r²SCAN run on Na4RaP2 in R-3m, -1% uniaxial strain along [1-100] finished: volume = 26.1 Å³ per atom
MACE-MPA-0 (machine-learned potential) run on Cs2ThBrCl4I in I4mm finished: volume = 42.4 Å³ per atom
r²SCAN+D3(BJ) run on trigonal MoReS3Te in No. 156 finished: volume = 19.1 Å³ per atom
LDA run on cubic Ba2AlTaO6 (barium aluminum tantalate) in No. 225, under an applied pressure of 10 GPa finished: volume = 11.7 Å³ per atom
r²SCAN run on monoclinic Rb2SnCd2Te4 (rubidium tin cadmium telluride) in No. 12 finished: volume = 36.9 Å³ per atom
GGA-PBEsol run on trigonal intermetallic Co2AlGa2 in No. 164 finished: volume = 13.2 Å³ per atom
r²SCAN+SOC run on AgLaZnIn2 in I-4m2 finished: volume = 23.9 Å³ per atom
r²SCAN+rVV10 run on HfNbPtS6 in P3m1 finished: volume = 20.3 Å³ per atom